Simulation summary

AlN(10-10), with one NH2 on each top Al and one H on each top N, reaction N-AlCl2* + NH3 + NH3 → N-AlCl(NH2)* + NH3·HCl (co-reactant's ligand exchange; following N-H* + AlCl3 → N-AlCl2* + HCl; the grafted Al is bonded to one N and two NH2 of the surface), 0.93 nm² cell; transition-state theory on rev-vdW-DF2//r2SCAN+rVV10 (remark: r2SCAN+rVV10 missed its lab check on barriers; the products lie above the transition state); log10 of the rate constant of crossing the barrier in s⁻¹ (from the adsorbed state, 100 °C): 2.2; log10 of the rate constant of crossing the barrier in s⁻¹ (from the adsorbed state, 200 °C): 4.6; log10 of the rate constant of crossing the barrier in s⁻¹ (from the adsorbed state, 300 °C): 6.1; log10 of the rate constant of crossing the barrier in s⁻¹ (from the adsorbed state, 400 °C): 7.2